Simulation summary

crystal & space group & functional & remark & energy of mixing from CdAl4As4Se and CdAl4Sb4Se in the R3m structure [meV/atom] \\
\hline
monoclinic CdAl4SbAs3Se & No. 6 & DFT (r2SCAN) & doubtful: it includes the strain energy of another functional's geometry & 15.41 \\